DFT results

DFT (PBEsol) predicts that a neutral As-on-Ga antisite (site 1 of 4) in Ga4Al2As5N (Pm) (24-atom cell, from the pure elements) has a formation energy of 1.5 eV.
MACE-MPA-0+D3(BJ) (machine-learned potential) predicts that a neutral Hf-on-Sn antisite (Hf_Sn) in Sn₂HfSe₆ (C2/m) (27-atom cell, from the pure elements) has a formation energy of -2.8 eV.
DFT (PBEsol) gives a neutral Li vacancy in LiMgPtSn (F-43m) (32-atom cell, from the pure elements) a formation energy of 0.5 eV.
vdW-DF-C09 gives neutral O in an interstitial position (Oᵢ) in Al₂GaIn₃N₆ (Cm) (36-atom cell, from the pure elements) (remark: doubtful: it includes the strain energy of another functional's geometry) a formation energy of -0.2 eV.